DFT results

compound & symmetry & system & functional & mean-field Curie temperature from linear-response theory [K] & Curie-Weiss temperature from linear response [K] & magnon bandwidth from linear-response theory [meV] & magnon stiffness (linear response) [meV Å²] \\
\hline
Fe$_{2}$NiH & I4mm & transition: Curie & r2SCAN linear response & 2211 & 2201 & 654 & 515 \\
Fe$_{3}$Co$_{9}$Si$_{4}$ & I4/mmm & transition: Curie & r2SCAN linear response & 2043 & 1724 & 953 & 637 \\